First-principles data

- BuSH adsorbed on fluorinated monoclinic HfO2(-111), with 18.3 F per nm², adsorbed as the whole molecule, 0.76 per square nanometre: r2SCAN+rVV10 (remark: the surface is metastable, as it has a lower form; a bond of the surface opens) length of the shortest adsorbate-to-surface S-Hf bond 2.90 Å